Calculated properties

Calculations on Ge3Ga2Te6 (space group R3m, no. 160) (+2% (0001) biaxial strain) with rev-vdW-DF2 yield a DOS near EF (about ±0.4 eV) of 0.345 states/eV per atom, an E(ε) − E(0) of 5.424 meV per atom and a ⟨σ∥⟩ (tension positive) of 1.565 GPa.
With DFT (PBE), we obtain for SrPb2TeO6 (space group Fm-3m, no. 225) (remark: doubtful) a directionally averaged hole effective mass (harmonic mean) of 2.129 m_e.
With DFT (PBE), we obtain for Zr3TaFe8 (space group R3m, no. 160) a largest atomic spin magnetic moment of 1.850 Bohr magnetons.
With PET-OMat-S (machine-learned potential), we obtain for InBSbAs (space group P3m1, no. 156) a lowest optical phonon frequency at Γ (imaginary shown as negative) of 42.39 cm⁻¹.
With PET-OMat-S (machine-learned potential), we obtain for silicon-XII a Voigt–Reuss–Hill shear modulus of 55.21 GPa, a polycrystalline Young's modulus (Hill) of 133.8 GPa, a ΔE (vs. Ia-3 phase) of 14.99 meV per atom, a ν_VRH of 0.211, a HV (empirical estimate) of 8.337 GPa and a polycrystalline P-wave velocity of 7.683 km s⁻¹. As measured, Si (Fd-3m) has a shear modulus of 66.6 GPa (isotropic aggregate from single-crystal data), a Young's modulus of 165 GPa, a microindentation hardness of 1150 kgf/mm² and a longitudinal speed of sound of 8.99 km/s (single crystal). As measured, Si (diamond cubic, Fd-3m) has a Poisson's ratio of 0.28 (300 K, (100) orientation).
Calculations on Li3VS4 (space group P-43m, no. 215) with PET-OMat-S (machine-learned potential) yield a formation energy from the elements of -1.12 eV per atom.
Calculations on MoAg (space group Cmmm, no. 65) with DFT (PBEsol) yield a DOS near EF (about ±0.2 eV) of 0.725 states/eV per atom.
With PBE+D3, we obtain for delafossite silver aluminate (space group R-3m, no. 166) (uniaxial ε_[0001] = -3.6%, ε⊥ = 0) a calculated lowest direct band-gap energy E_dir of 2.850 eV.
Calculations on GaAl2Sb2As (space group P3m1, no. 156) (+3% (10-10) biaxial strain) with PBEsol+D3(BJ) yield an atomic volume of 27.5 Å3/atom.
With PET-OMAD-S+D3(BJ) (machine-learned potential), we obtain for AgInPCl (space group P3m1, no. 156) a lowest optical phonon frequency at Γ (imaginary shown as negative) of 27.97 cm⁻¹.
Calculations on Sn2Al (space group I4/mmm, no. 139) with DFT-LDA yield a calculated energy gap of 0.00 eV.
With SevenNet-l3i5 (machine-learned potential), we obtain for Cs2AgYCl6 (space group Fm-3m, no. 225) (+1% (001) biaxial strain) an E(ε) − E(0) of 0.525 meV per atom and a ⟨σ∥⟩ (tension positive) of 0.250 GPa.
With SevenNet-l3i5 (machine-learned potential), we obtain for TiYTa2O8 (space group C2, no. 5) a formation energy from the elements of -2.97 eV per atom.
With DFT (PBE), we obtain for Sc2InAlO6 (space group P-6m2) (at 16 GPa) (remark: doubtful) a directionally averaged hole effective mass (harmonic mean) of 1.164 m_e.
Calculations on Sr3Nb2SnO9 (space group P4/mmm) with SevenNet-l3i5 (machine-learned potential) yield an atomic volume of 13.8 Å3/atom.
With DFT (PBE), we obtain for a free-standing 2D crystal of WMoS4 (under an in-plane biaxial strain of -0.5%) a calculated energy gap of 1.76 eV.
With DFT (PBE), we obtain for lithium zirconium nitride (Li2ZrN2) (space group P-3m1, no. 164) (ε_[11-20] = -1.5%, uniaxial) a calculated energy gap of 1.65 eV.
With DFT-LDA, we obtain for Tl4AgScH8 (space group Cmmm, no. 65) an atomic volume of 14.3 Å3/atom.
With DFT (PBE), we obtain for HgZn (space group P4/mmm) a DOS near EF (about ±0.2 eV) of 0.302 states/eV per atom, a Voigt–Reuss–Hill shear modulus of 5.62 GPa, a polycrystalline Young's modulus (Hill) of 16.17 GPa, an elastic stiffness c11 of 43.98 GPa, an elastic stiffness c12 of 37.22 GPa and an elastic stiffness c13 of 38.06 GPa.
With DFT (PBEsol), we obtain for TiMoAl4 (space group Amm2, no. 38) (ε_biax = +2% in the (010) plane, all other strains zero) a DOS near EF (about ±0.2 eV) of 0.667 states/eV per atom, an E(ε) − E(0) of 10.41 meV per atom and a ⟨σ∥⟩ (tension positive) of 5.497 GPa.
With DFT (PBE), we obtain for a free-standing 2D crystal of Zr2SSe2Te (under an in-plane biaxial strain of -1%) (remark: doubtful) an E_vac − EF of 5.05 eV.
With PBE+D3(BJ), we obtain for SrAg2Ga (space group R-3m) a formation energy from the elements of -0.22 eV per atom.
Calculations on Cr2ZrCN2 (space group I4mm, no. 107) with DFT (PBEsol) yield a DOS near EF (about ±0.2 eV) of 0.515 states/eV per atom, a DOS spin polarization near EF of 22.21 % and a largest atomic spin magnetic moment of 2.055 Bohr magnetons.
Calculations on BaPbSn2O6 (space group Amm2) (-1.6% biaxial strain in the (001) plane) with vdW-DF-C09 yield an atomic volume of 14.0 Å3/atom.
Calculations on Ca3BaS (space group Pm-3m, no. 221) with AM05 yield a formation energy from the elements of -0.62 eV per atom.
Calculations on rock-salt ZrN (space group Fm-3m) with RPBE yield a DOS near EF (about ±0.2 eV) of 0.346 states/eV per atom and a mean carrier speed at the Fermi energy of 9.883 10⁵ m/s.
Calculations on AlB3N4 (space group Imm2, no. 44) (at a pressure of 1.5 GPa) with PBEsol+D3(BJ) yield a CBM effective mass of 0.54 m_e.
With r2SCAN meta-GGA, we obtain for MnVN2Br2 (space group P-6m2, no. 187) a calculated energy gap of 0.00 eV.
With DFT (PBE), we obtain for In6Sb5Bi (space group P-4m2, no. 115) a calculated energy gap of 0.00 eV.
With PET-OMAD-S (machine-learned potential), we obtain for W2MoSe9 (space group Cmmm, no. 65) (remark: without LO-TO splitting) a highest phonon wavenumber at q = 0 (without LO–TO splitting) of 263 cm⁻¹.
Calculations on Mn2PI (space group Cm, no. 8) with DFT (PBEsol) yield a DOS near EF (about ±0.4 eV) of 0.441 states/eV per atom and a largest atomic spin magnetic moment of 3.707 Bohr magnetons.
Calculations on B4N3As (space group P-6m2) with SevenNet-l3i5+D3(BJ) (machine-learned potential) (remark: doubtful: it relaxed to a cell whose proportions differ from the given one's by over 8%) yield a formation energy from the elements of 0.21 eV per atom.